DFT results

| Compound | Symmetry | System | Theory | Remark | Result |
|---|---|---|---|---|---|
| RuRh | P-3m1 | +3% uniaxial strain along [11-20], other dimensions held | MACE-MPA-0 (machine-learned potential) | - | ΔE vs. the undeformed cell 20.41 meV per atom; longitudinal stress in uniaxial tension (+) or compression (−) 14.62 GPa |
| ScGaAl2As4 | C2/m | - | r2SCAN | - | near-Fermi-level density of states (DOS, window half-width ≈ 0.2 eV) 0.288 states/eV per atom |
| HgZnSSe | P63mc | - | HSE06 | - | unit cell dimension a 4.108 Å; unit-cell parameter c 13.42 Å; volumetric mass density 6.385 g/cm³; ⟨dNN⟩ 2.430 Å |
| ReW3O12 | Im-3m | on the lattice of U3ReO12 | HSE06 | - | near-Fermi-level density of states (DOS, window half-width ≈ 0.4 eV) 0.146 states/eV per atom |
| LaSeH | P-6m2 | on the lattice of LuSeH | PBEsol | - | threshold energy for strong absorption (10 per micrometer) 2.986 eV; R at 589 nm 31.28 %; refractive index at 589 nm 3.538; 589 nm extinction coefficient 0.011; refractive index at 193 nm 1.854; 193 nm extinction coefficient 1.605 |
| Sc2HfZr3Zn6 | I4mm | -2% biaxial strain in the (001) plane | r2SCAN+SOC | - | near-Fermi-level density of states (DOS, window half-width ≈ 0.4 eV) 0.678 states/eV per atom |
| rock-salt CdTe | Fm-3m | -1.5% biaxial strain in the (111) plane | r2SCAN | - | near-Fermi-level density of states (DOS, window half-width ≈ 0.2 eV) 0.405 states/eV per atom; average Fermi velocity 5.169 10⁵ m/s; ΔE vs. the undeformed cell 3.276 meV per atom; mean biaxial stress (tension positive) -1.191 GPa |
| TeI4 | I41/amd | -1.2% biaxial strain in the (001) plane | SevenNet-0+D3(BJ) (machine-learned potential) | - | ΔE vs. the undeformed cell 0.544 meV per atom; mean biaxial stress (tension positive) -0.189 GPa |
| Ti5Pb | Cmmm | +1% biaxial strain in the (001) plane, other dimensions held | r2SCAN | - | near-Fermi-level density of states (DOS, window half-width ≈ 0.2 eV) 1.124 states/eV per atom; ΔE vs. the undeformed cell 1.841 meV per atom; mean biaxial stress (tension positive) 2.312 GPa |
| AuZrPO5 | C2/c | on the lattice of AgZrPO5 | r2SCAN | - | electron band mass 0.67 m_0 |
| C6H2Br2N2O | P212121 | at 1 GPa | rev-vdW-DF2 | - | reciprocal of the direction-averaged inverse hole effective mass 6.241 m_0 |
| Ti3Pt4Bi4 | I-42m | +1% biaxial strain in the (100) plane | HSE06 | - | theoretical energy gap 0.78 eV |
| Co5Cu2Al7 | Cmmm | - | r2SCAN | doubtful: it includes the strain energy of another functional's geometry | formation enthalpy -0.47 eV/atom |
| MgGe2O5 | Cmcm | - | HSE06 | - | theoretical energy gap 4.43 eV |
| Sb4As2TeS3 | Cm | -0.8% uniaxial strain along [010] | HSE06+D3 | - | theoretical smallest valence-to-conduction band gap at the same k-point 0.604 eV; ΔE vs. the undeformed cell 0.398 meV per atom; longitudinal stress in uniaxial tension (+) or compression (−) -0.594 GPa |
| A15 Cr3Rh | Pm-3n | -1% biaxial strain in the (001) plane | PBEsol | - | near-Fermi-level density of states (DOS, window half-width ≈ 0.2 eV) 1.560 states/eV per atom; ΔE vs. the undeformed cell 3.988 meV per atom; mean biaxial stress (tension positive) -5.459 GPa |